Computed values

## In-Ga-Zn oxide (amorphous, 1:2:1 metal atomic ratio), O atom (bonded to 1 In, 1 Ga and 1 Zn at 1.82 to 2.11 Å), no defects, quench #8
HSE06 on r2SCAN geometries results
remark: such values missed their lab check; a learned potential made the glass
¹⁷O NMR quadrupolar coupling parameter C_Q: 4.42 MHz

## a-GaZnO (Ga:Zn = 1:1), O atom (bonded to 1 Ga and 2 Zn; to 2 Ga and 2 Zn without the defect; 3.19 Å from the defect) at an O vacancy (charge 0; the missing O was bonded to 1 Ga and 2 Zn; nearest metals Ga at 1.5 Å, Zn at 1.6 Å, Zn at 1.8 Å, Zn at 2.9 Å and Zn at 3.8 Å)
r²SCAN results
remark: such values missed their lab check; a learned potential made the glass
¹⁷O NMR quadrupolar coupling parameter C_Q: 2.94 MHz
EFG tensor asymmetry: 0.64

## amorphous In-Ga-Zn oxide (In:Ga:Zn = 1:4:1), O atom (bonded to 3 Ga; 3.14 Å from the defect) at an O vacancy (charge 0; the missing O was bonded to 3 In and 1 Ga; nearest metals Ga at 1.6 Å, In at 1.8 Å, In at 2.6 Å, In at 2.7 Å and Ga at 3.2 Å)
HSE06 on r2SCAN geometries results
remark: such values missed their lab check; a learned potential made the glass
¹⁷O NMR quadrupolar coupling parameter C_Q: 3.37 MHz

## a-InZnO (In:Zn = 5:1), O atom (bonded to 2 In and 1 Zn; to 3 In and 1 Zn without the defect; 3.52 Å from the defect) at interstitial H (charge +1; as a hydroxyl; nearest metals Zn at 2.4 Å, In at 2.6 Å, In at 2.7 Å, In at 3.0 Å and In at 3.1 Å)
HSE06 on r2SCAN geometries results
remark: such values missed their lab check; a learned potential made the glass
¹⁷O NMR quadrupolar coupling parameter C_Q: 4.11 MHz

## a-InGaZnO4 at a low density of 4.75 g/cm³, O atom (bonded to 2 In and 1 Ga; 3.85 Å from the defect) at an O vacancy with one H 4.1 Å away (charge +1; as H on metal; the missing O was bonded to 2 Ga and 1 Zn; the metals nearest to the vacant site are Zn at 2.0 Å, Ga at 2.5 Å, Ga at 3.3 Å, In at 3.6 Å and In at 3.7 Å)
LAK on r2SCAN geometries results
remark: such values missed their lab check; a learned potential made the glass; includes a lasting rearrangement of the glass
¹⁷O NMR quadrupolar coupling parameter C_Q: 4.16 MHz

## In-Ga-Zn oxide (amorphous, 3:1:1 metal atomic ratio), O atom (bonded to 1 In, 1 Ga and 1 Zn; 3.99 Å from the defect) at interstitial H (charge +1; as a hydroxyl; nearest metals In at 2.5 Å, Ga at 2.6 Å, In at 2.7 Å, In at 2.7 Å and In at 2.7 Å)
HSE06 on r2SCAN geometries results
remark: such values missed their lab check; a learned potential made the glass
¹⁷O NMR quadrupolar coupling parameter C_Q: 5.33 MHz

## a-InZnO (In:Zn = 1:2), O atom (bonded to 1 In and 3 Zn; 2.75 Å from the defect) at an O vacancy holding one H (charge -1; as H on metal; the missing O was bonded to 1 In and 3 Zn; nearest metals Zn at 1.9 Å, Zn at 2.1 Å, In at 2.3 Å, Zn at 2.4 Å and Zn at 2.8 Å)
HSE06 on r2SCAN geometries results
remark: such values missed their lab check; a learned potential made the glass; it may ionize in a larger cell; metals trap two of the electrons, and in HSE06 such forms are almost never as stable as charge +1
¹⁷O NMR quadrupolar coupling parameter C_Q: 1.91 MHz

## In-Ga-Zn oxide (amorphous, 2:1:3 metal atomic ratio), O atom (bonded to 1 In, 1 Ga and 1 Zn; 3.98 Å from the defect) at two interstitial H from a split H2 (charge 0; as one H on metal and a hydroxyl; the metals nearest to either H are Zn at 1.7 Å, Zn at 1.8 Å, Zn at 2.2 Å, In at 2.6 Å and In at 2.8 Å)
r²SCAN results
remark: such values missed their lab check; a learned potential made the glass; the sign means little, as η is near 1
¹⁷O NMR quadrupolar coupling parameter C_Q: -4.19 MHz
EFG tensor asymmetry: 0.96

## a-InGaO (In:Ga = 1:5), O atom (bonded to 1 In and 3 Ga; 2.75 Å from the defect) at interstitial H (charge -1; as H on metal; nearest metals Ga at 1.5 Å, Ga at 2.7 Å, Ga at 2.8 Å, Ga at 2.9 Å and Ga at 3.1 Å)
HSE06 on r2SCAN geometries results
remark: such values missed their lab check; a learned potential made the glass; usually not the lowest form at this charge
¹⁷O NMR quadrupolar coupling parameter C_Q: 3.00 MHz

## In2O3 in the amorphous phase, O atom (bonded to 4 In at 2.06 to 2.31 Å), no defects, quench #6
HSE06 on r2SCAN geometries results
remark: such values missed their lab check; a learned potential made the glass
¹⁷O NMR quadrupolar coupling parameter C_Q: 3.64 MHz

## a-InGaO (In:Ga = 1:2), O atom (bonded to 2 In and 2 Ga; 2.83 Å from the defect) at interstitial H (charge +1; as a hydroxyl; nearest metals In at 2.5 Å, In at 2.5 Å, In at 2.7 Å, Ga at 2.7 Å and Ga at 2.7 Å)
r²SCAN results
remark: such values missed their lab check; a learned potential made the glass
¹⁷O NMR quadrupolar coupling parameter C_Q: 3.01 MHz
EFG tensor asymmetry: 0.37

## In-Ga-Zn oxide (amorphous, 1:3:6 metal atomic ratio), O atom (bonded to 1 Ga and 2 Zn; to 1 Ga and 3 Zn without the defect; 2.72 Å from the defect) at an O vacancy holding one H (charge -1; as H on metal; the missing O was bonded to 1 Ga and 3 Zn; nearest metals Zn at 1.7 Å, Ga at 1.8 Å, Zn at 2.1 Å, Zn at 2.1 Å and Ga at 3.4 Å)
HSE06 on r2SCAN geometries results
remark: such values missed their lab check; a learned potential made the glass; it may ionize in a larger cell; metals trap two of the electrons, and in HSE06 such forms are almost never as stable as charge +1; the sign means little, as η is near 1
¹⁷O NMR quadrupolar coupling parameter C_Q: -2.69 MHz

## amorphous In-Ga-Zn oxide (In:Ga:Zn = 2:3:1), O atom (bonded to 3 Ga at 1.83 to 1.92 Å), defect-free, quenched sample 8
r²SCAN results
remark: such values missed their lab check; a learned potential made the glass
¹⁷O NMR quadrupolar coupling parameter C_Q: 5.40 MHz
EFG tensor asymmetry: 0.22

## a-InGaO (In:Ga = 3:1), O atom (bonded to 2 In and 1 Ga; 2.85 Å from the defect) at an O vacancy (charge 0; the missing O was bonded to 2 In and 1 Ga; nearest metals In at 1.9 Å, In at 2.1 Å, Ga at 2.1 Å, In at 3.4 Å and In at 3.5 Å)
r²SCAN results
remark: such values missed their lab check; a learned potential made the glass; it may ionize in a larger cell
¹⁷O NMR quadrupolar coupling parameter C_Q: 5.85 MHz
EFG tensor asymmetry: 0.56

## amorphous In-Ga-Zn oxide (In:Ga:Zn = 3:2:1), O atom (bonded to 1 In, 1 Ga and 1 Zn at 1.86 to 2.04 Å), defect-free, quenched sample 5
r²SCAN results
remark: such values missed their lab check; a learned potential made the glass
¹⁷O NMR quadrupolar coupling parameter C_Q: 3.91 MHz
EFG tensor asymmetry: 0.84

## In-Ga-Zn oxide (amorphous, 10:1:1 metal atomic ratio), O atom (bonded to 2 In and 1 Ga at 1.88 to 2.25 Å), no defects, quench #6
r²SCAN results
remark: such values missed their lab check; a learned potential made the glass
¹⁷O NMR quadrupolar coupling parameter C_Q: 4.54 MHz
EFG tensor asymmetry: 0.23